Simulation summary

1. trigonal ReNbS$_{3}$Se (space group P3m1): rVV10 lowest zone-center optical phonon frequency (negative if imaginary) 26.57 1/cm